First-principles data

According to PBEsol at r2SCAN's lattice, In on Si's site next to interstitial Li in diamond cubic Si in Fd-3m (charge 0, C3v symmetry, atom: the defect's Li, with 9 Si and 1 In as neighbours) has a largest wavenumber from the one-atom partial Hessian (rest of the 64-site supercell frozen, one k-point) of 404 cm-1. According to r2SCAN, F on S's site next to interstitial H in 2H-MoS2 in P63/mmc (2H polytype, at the measured lattice, charge -1, Cs symmetry, atom: the defect's H, with 2 Mo and 1 F as neighbours) has an Einstein frequency along the stiffest axis (all other atoms fixed) of 1227 cm-1, a single-atom vibrational frequency along the axis of intermediate stiffness with all other atoms frozen of 1108 cm-1 and a ν̃_E (softest axis, all other atoms fixed) of 861 cm-1. At the r2SCAN level, the beryllium-oxygen pair (Be(Si)–O(i)) in 4H-carborundum (4H polytype, charge 0, Cs symmetry, atom: the defect's Be, with 1 O and 2 C as neighbours) shows an Einstein frequency along the stiffest axis (all other atoms fixed) of 920 cm-1, a single-atom vibrational frequency along the axis of intermediate stiffness with all other atoms frozen of 787 cm-1 and a ν̃_E (softest axis, all other atoms fixed) of 417 cm-1. According to r2SCAN, the fluorine-silicon pair (FO–SiY) in cubic yttrium sesquioxide in Ia-3 (charge +2, C1 symmetry, atom: the defect's Si, with 4 O as neighbours) has an Einstein frequency along the stiffest axis (all other atoms fixed) of 601 cm-1, a single-atom vibrational frequency along the axis of intermediate stiffness with all other atoms frozen of 589 cm-1 and a ν̃_E (softest axis, all other atoms fixed) of 555 cm-1.